Q: What does N12 give for the IrGa2O6 (100) surface [Pnnm] (9.0 Å thick)?
A: The calculated band gap is 0.00 eV.

Task: estimate the rev-vdW-DF2 result for Cd4SeTe3 [Cm].
Answer: calculated band gap 0.28 eV

Q: What does r²SCAN give for LaBiO4 [C2/c]?
A: The calculated band gap is 1.38 eV.

Q: What does HSE give for Cs2GeF2Cl4 [I4/mmm]?
A: The calculated band gap is 4.76 eV.

Task: estimate the B3PW91 result for MgAcGeBr [C2/m].
Answer: calculated band gap 1.82 eV

Q: What does HSEsol+SOC give for the SrNiH6 (11-20) surface [R-3m] (7.0 Å thick)?
A: The calculated band gap is 2.80 eV.

Q: What does evGW@r²SCAN give for Cu4C4N4Se3S [R3m]?
A: The calculated band gap is 3.46 eV.

Task: estimate the GGA-PBEsol result for Na3LiC4N4 [Pm].
Answer: calculated band gap 5.66 eV

Task: estimate the r²SCANh result for Cu3AgCd2I8 [C2].
Answer: calculated band gap 2.49 eV

Task: estimate the GGA-PBEsol result for the Y3PtZn2 (10-10) surface [P-3m1] (8.5 Å thick).
Answer: calculated band gap 0.00 eV

Task: estimate the HSE result for the AgIn2AsSe2 (100) surface [I-4m2] (8.5 Å thick).
Answer: calculated band gap 0.52 eV

Task: estimate the GGA-PBEsol result for CoPt3Ni3 [R3m].
Answer: calculated band gap 0.00 eV

Task: estimate the GGA-PBEsol result for U4Pd3PtAu16 [P-43m].
Answer: calculated band gap 0.00 eV

Task: estimate the HSE result for the (110) surface of MgPd2Cu [Fm-3m] (10.7 Å film).
Answer: calculated band gap 0.00 eV

Q: What does r²SCAN give for the GdPtP (11-20) surface [P-6m2] (6.2 Å thick)?
A: The calculated band gap is 0.00 eV.

Task: estimate the HSE result for the Mg2Zn3S5 (100) surface [I-4m2] (3.9 Å thick).
Answer: calculated band gap 4.14 eV

Q: What does HSE give for the Sc3Rh (001) surface [Pnma] (9.0 Å thick)?
A: The calculated band gap is 0.00 eV.
Experiment gives bulk Sc3Rh (phase not stated) a band gap of 0 eV (a metal, no gap).

Task: estimate the PBEsol+D3(BJ) result for Al4TeSeS2 [Cm].
Answer: calculated band gap 1.06 eV

Task: estimate the HSE result for the Hf3Ir2CuAl3 (10-10) surface [P-62m] (6.2 Å thick).
Answer: calculated band gap 0.00 eV

Q: What does revTPSS give for Sc4CS3 [Cmmm]?
A: The calculated band gap is 0.00 eV.

Q: What does HSE give for the BaCuSb (11-20) surface [P63/mmc] (6.8 Å thick)?
A: The calculated band gap is 0.99 eV.

Task: estimate the WC result for a (001) film of GdP (roughly 8 Å in thickness, outermost Gd sites occupied by La).
Answer: calculated band gap 0.00 eV

Task: estimate the r²SCAN+rVV10 result for the Co2AgAl (11-20) surface [P3m1] (5.4 Å thick).
Answer: calculated band gap 0.00 eV

Task: estimate the mTASK result for η-Ti3N2 [R-3m].
Answer: calculated band gap 0.00 eV

Q: What does HSE give for the (10-10) surface of Zr2RuGa3 [P63/mmc] (4.5 Å film)?
A: The calculated band gap is 0.00 eV.

Task: estimate the HSE06+D3 result for O3-NiO2.
Answer: calculated band gap 2.67 eV

Q: What does HSE give for the (10-10) surface of Ga2AlSb3 [P63mc] (11.2 Å film)?
A: The calculated band gap is 1.07 eV.

Q: What does r²SCAN give for the NaCl-type ThC (001) surface (13.2 Å thick)?
A: The calculated band gap is 0.00 eV.
Measurements on bulk ThC (Fm-3m) find a band gap of 0 eV (a metal, no gap).

Q: What does HSE give for the In2PBi (110) surface [I-42d] (4.5 Å thick)?
A: The calculated band gap is 1.89 eV.

Task: estimate the GGA-PBEsol result for the MgIrZn (110) surface [I4mm] (17.8 Å thick).
Answer: calculated band gap 0.00 eV

Task: estimate the vdW-DF-cx result for a (100) film of CaCo4As2 (about 14 Å thick (on the ordered crystal's own axes), with Bi for the outermost As).
Answer: calculated band gap 0.00 eV

Task: estimate the HSE06+D3 result for a sheet of NaAlP2Se6 [C2] (3L).
Answer: calculated band gap 2.99 eV